First-principles data

PBE0-D3(BJ)//ωB97X-D3(BJ) predicts that the gas-phase dissociative electron attachment e⁻ + InHMe2 → InMe2 + H⁻ (remark: not checked against measurements) has a thermochemical threshold Eth(0 K) of 2.30 eV.
r2SCAN-D4//ωB97X-D3(BJ) predicts that the gas-phase dissociative electron attachment e⁻ + GeMe3(StBu) → GeMe2(StBu) + CH3⁻ (remark: not checked against measurements) has a thermochemical threshold Eth(0 K) of 3.13 eV.
CCSD(T)//ωB97X-D3(BJ) gives gas-phase dissociative electron capture by Mn(allyl) producing allyl⁻ and a free Mn atom (remark: not checked against measurements) a thermochemical threshold Eth(0 K) of 0.63 eV.
ωB97M-V//ωB97X-D3(BJ) predicts that the gas-phase dissociative electron attachment e⁻ + Ru(Me-amd)(CO) → Ru(CO) + Me-amd⁻ (Me-amd: N,N'-dimethylacetamidinato) (remark: not checked against measurements) has a thermochemical threshold Eth(0 K) of 1.74 eV.